First-principles data

| crystal | symmetry | case | functional | remark | result | lab value |
|---|---|---|---|---|---|---|
| tetragonal FrAuI2Cl(100) | I4/mmm, tetragonal | 12.2 Å film | HISS | - | electron affinity (EA) 4.9 eV | - |
| cubic hafnium disulfide (HfS2) | Fd-3m, cubic | - | DFT-HSE06 | - | calculated widest band gap in the vicinity of the Fermi level 1.413 eV; calculated E_LUMO − E_HOMO 1.413 eV | HfS2 (P-3m1): band gap = 1.96 eV |
| RuGeSi | P4/nmm | (001) surface, 21.5 Å film | DFT-PBEsol | - | work function φ 4.8 eV | - |
| Zr3FeAl3Si2 | P-62m | - | DFT-r2SCAN | - | average DOS within approximately ±0.4 eV of the Fermi level 0.591 states/eV per atom | - |
| trigonal ordered AlP0.25As0.25Sb0.5(11-20) | P3m1, trigonal | 8.3 Å film | DFT-HSE06 | - | ionization potential (IP) 5.5 eV | - |
| orthorhombic TiMnO4 | Cccm, orthorhombic | neutral H interstitial, 36-atom cell | DFT-PBEsol | - | net spin magnetic moment per cell 18.92 μB; maximum local spin moment 2.759 μB | - |
| orthorhombic Ti4Al(100) | Imma, orthorhombic | 4.4 Å film | EAM (force field) | - | γ_surf 1.2 J m⁻² | - |
| orthorhombic RuGa2 | Fddd, orthorhombic | - | r²SCAN+D3(BJ)-ATM | - | average volume per atom 14 A^3/atom | - |
| trigonal NiPtBi2(11-20) | P-3m1, trigonal | 6.4 Å film | N12 | doubtful: it includes the strain energy of another functional's geometry | γ_surf 0.8 J m⁻² | - |
| zinc-blende indium phosphide | F-43m, cubic | substitutional Ru impurity at the In site, 1 in 16 | DFT-r2SCAN | - | substitution energy E_sub 1.8 eV | - |
| KNaTeBr6 | P312 | (11-20) surface, 7.3 Å film | HISS | - | calculated Eg 3.3 eV | - |
| tetragonal Ba4Hf3S10 | I4/mmm, tetragonal | substitutional In impurity at the Hf site (site 2 of 2), 1 in 6 | PET-OMat-S (machine-learned potential) | - | substitution energy E_sub 4.2 eV | - |
| rhombohedral PbZnTe2 | R3m, rhombohedral | 2D sheet, 1 layer | r²SCAN+D3(BJ) | - | cleavage energy 0.3 J m⁻² | - |
| orthorhombic Ru7CoAl8 | Cmmm, orthorhombic | neutral Co on the Al site (next to 8 Ru), 32-atom cell | vdW-DF-C09 | - | average DOS within approximately ±0.4 eV of the Fermi level 0.807 states/eV per atom; spin polarization around the Fermi energy -7.30 %; net spin magnetic moment per cell 1.403 μB; maximum local spin moment 1.105 μB | - |
| orthorhombic MgHg2Te3(100) | Cmc21, orthorhombic | 13.7 Å film | DFT-r2SCAN | - | electron affinity (EA) 4.1 eV | - |
| CaLa2HfO6 | P21/c | (010) surface, 6.0 Å film | HISS+SOC | - | ionization potential (IP) 6.5 eV | - |